{"formula": "gas-phase ligand-exchange reaction WCl6 + AlH3 → WHCl5 + AlH2Cl", "xc": "ωB97X-D3(BJ)", "reacting W-Cl bond length in reactant 1 [Å]": 2.27, "Mayer bond order (MBO) of the reactive W–Cl bond in the first reactant": 1.17, "Hirshfeld charge q_W in reactant 1 [e]": 0.57, "reacting Al-H bond distance in reactant 2 [Å]": 1.59, "BO_Mayer(Al–H) of the reacting bond in reactant 2": 0.95, "Hirshfeld (stockholder) charge of aluminum in the second reactant [e]": 0.49}
{"formula": "saddle point of the gas-phase WCl5 + Si(CH3)(OSiH3)3 → W(CH3)Cl4 + SiCl(OSiH3)3 reaction", "case": "doublet path; second reactant: a molecular model of a methyl; surface modeled: a low-k organosilicate", "xc": "ωB97X-D3(BJ)", "d(W–Cl) of the breaking bond [Å]": 2.51, "W-Cl Mayer bond order (breaking bond)": 0.52, "d(Si–C) of the breaking bond [Å]": 2.31, "Si-C Mayer bond order (breaking bond)": 0.35, "distance between the W and C atoms of the bond being made [Å]": 2.19, "W–C Mayer bond order (forming bond)": 0.87}
{"formula": "the reactant complex of the gas-phase ligand exchange WOCl4 + Al(N(CH3)2)3 → WO(N(CH3)2)Cl3 + Al(N(CH3)2)2Cl", "case": "singlet", "xc": "ωB97X-D3(BJ)", "W-Cl internuclear distance for the bond broken in going from reactants to products [Å]": 2.28, "Mayer bond order for the tungsten–chlorine bond that undergoes cleavage in the reaction": 1.19, "Al-N internuclear distance for the bond broken in going from reactants to products [Å]": 1.95, "Mayer bond order for the aluminum–nitrogen bond that undergoes cleavage in the reaction": 0.59, "W-N internuclear distance for the bond formed in going from reactants to products [Å]": 2.23, "Mayer bond index of the W-N bond that the reaction creates": 0.63}
{"formula": "the transition state of the gas-phase protolysis WCl5 + (CH3)3CNH2 → W((CH3)3CNH)Cl4 + HCl", "case": "doublet path", "xc": "ωB97X-D3(BJ)", "d(W–Cl) of the breaking bond [Å]": 2.75, "W-Cl Mayer bond order (breaking bond)": 0.40, "d(H–N) of the breaking bond [Å]": 1.60, "H-N Mayer bond order (breaking bond)": 0.16, "distance between the W and N atoms of the bond being made [Å]": 1.99, "W–N Mayer bond order (forming bond)": 1.00}
{"formula": "the transition state of the gas-phase reaction WCl5 + C6H5OH → W(OC6H5)Cl4 + HCl", "case": "doublet path; second reactant: a molecular model of a phenolic hydroxyl; surface modeled: an oxidised carbon mask, or a resist", "xc": "ωB97X-D3(BJ)", "d(W–Cl) of the breaking bond [Å]": 2.62, "W-Cl Mayer bond order (breaking bond)": 0.48, "d(H–O) of the breaking bond [Å]": 1.34, "H-O Mayer bond order (breaking bond)": 0.27, "distance between the W and O atoms of the bond being made [Å]": 1.99, "W–O Mayer bond order (forming bond)": 0.74}
{"formula": "gas-phase ligand-exchange reaction WOCl4 + SiH(CH3)3 → WH(O)Cl3 + SiCl(CH3)3", "xc": "ωB97X-D3(BJ)", "reacting W-Cl bond length in reactant 1 [Å]": 2.28, "Mayer bond order (MBO) of the reactive W–Cl bond in the first reactant": 1.10, "Hirshfeld charge q_W in reactant 1 [e]": 0.69, "reacting Si-H bond distance in reactant 2 [Å]": 1.49, "BO_Mayer(Si–H) of the reacting bond in reactant 2": 0.94, "Hirshfeld (stockholder) charge of silicon in the second reactant [e]": 0.36}
{"formula": "saddle point of the gas-phase WCl5 + c-(NHSiH2NHSiH2) → W(NHSiH2NHSiH2Cl)Cl4 reaction", "case": "doublet path; second reactant: a molecular model of a silazane ring of two Si; surface modeled: silicon nitride", "xc": "ωB97X-D3(BJ)", "d(W–Cl) of the breaking bond [Å]": 2.51, "W-Cl Mayer bond order (breaking bond)": 0.55, "d(Si–N) of the breaking bond [Å]": 2.02, "Si-N Mayer bond order (breaking bond)": 0.61, "distance between the W and N atoms of the bond being made [Å]": 2.07, "W–N Mayer bond order (forming bond)": 0.72}
{"formula": "activated complex in the gas-phase protolytic reaction WCl6 + CH3CH(CH3)OH → W(CH3CH(CH3)O)Cl5 + HCl", "case": "on the singlet surface", "xc": "ωB97X-V", "d(W–Cl) of the breaking bond [Å]": 3.05, "W-Cl Mayer bond order (breaking bond)": 0.43, "d(H–O) of the breaking bond [Å]": 1.18, "H-O Mayer bond order (breaking bond)": 0.42, "distance between the W and O atoms of the bond being made [Å]": 2.02, "W–O Mayer bond order (forming bond)": 0.74}